Calculated properties

Fr₂LuAgI₃Br₃ (space group #42) / B3PW91 (remark: doubtful: it includes the strain energy of another functional's geometry) / excess enthalpy over a mechanical mixture of Fm3̄m Fr₂LuAgBr₆ and Fm3̄m Fr₂LuAgI₆: 4.933 meV atom⁻¹